[rev-vdW-DF2//r2SCAN+rVV10] Sn(NMe2)4 adsorbed on a free monolayer of MoS2, undissociated, 0.72 molecules/nm² (remark: not checked against measurements): binding energy to the surface (negative if bound) = -0.72 eV
[RPA@PBEsol//r2SCAN+rVV10] SiH2Cl2 on (2×1) Si0.5Ge0.5(100) with the dimer dangling bonds saturated by hydrogen, one H per dimer atom, undissociated, 0.82 molecules/nm² (remark: not checked against measurements; one random arrangement of the alloy): binding energy to the surface (negative if bound) = -0.25 eV